DFT results

| Compound | Space group | System | Functional | Remark | net magnetization [μB per atom] | experimental value |
|---|---|---|---|---|---|---|
| FeNi₃B₄ | Pm | +1.8% [010]/[001] shear strain | DFT-PBEsol | - | 0.07 | - |
| HfW₂VSi₄ | Pm | - | DFT-PBEsol | - | 0.07 | - |
| Co₂CuAl | P-6m2 | with the lattice vectors of Co₂AgAl | MS2 | doubtful | 0.87 | - |
| AuPdNi2 | I-4m2 | - | DFT-PBEsol | - | 0.35 | - |
| Mn11NiO16 | P2 | - | PBE+U | - | 0.11 | - |
| Ru3Co5 | Pmm2 | on the lattice of Fe3Co5 | revTPSS | - | 0.93 | - |
| K₂LiOs₂O₆ | R-3 | - | DFT (LDA) | - | 0.09 | - |
| Cu4CoPtNi2 | P4/mmm | - | DFT-PBEsol | - | 0.32 | - |
| Pb₂ZrRuO₆ | P4/mmm | - | DFT-HSE06 | - | 0.21 | - |
| Fe2Pd | P-3m1 | on the lattice of Fe2Ni | DFT-PBEsol | - | 0.39 | - |
| Gd₂CF₂ | P-3m1 | - | DFT-PBEsol | - | 2.80 | - |
| Co4AlSi | P-6m2 | - | DFT-PBE | - | 0.36 | - |
| Fe₂CoNi₂ | I4mm | - | DFT-PBEsol | - | 1.58 | - |
| ilmenite-type SnMnO₃ | R-3 | at 5 gigapascals | revPBE | - | 0.00 | - |
| Mg₃FeB₈ | Cmmm | (001) plane strained biaxially by +0.5% | DFT-r2SCAN | - | 0.25 | - |
| RuMo | Pm-3m | - | DFT-PBE | doubtful | 0.41 | - |
| Mn₃Fe₃O₈ | R-3m | - | DFT-PBE | not the ground state | 1.80 | - |
| WVS₄ | P-6m2 | - | DFT (LDA) | - | 0.03 | - |
| KCrAs2S7 | C2 | - | DFT-PBEsol | - | 0.27 | - |
| NiVS₄ | P-6m2 | - | PBE+D3(BJ) | - | 0.07 | - |
| Li₂VCrO₄ | C2/m | -3% strain applied along the [001] axis | DFT-PBE | - | 0.00 | - |
| L11 NiCu | R-3m | - | DFT-r2SCAN | - | 0.23 | - |
| L12 FeNi3 | Pm-3m | +1% uniaxial strain along [001] | DFT-r2SCAN | - | 1.32 | unstrained FeNi3 (Cu3Au type, Pm-3m): saturation moment per atom 1.2 μB (0 K, ordered state) |
| HFeO₂ | Cmcm | relaxed from C2/m | DFT-PBEsol | - | 0.93 | - |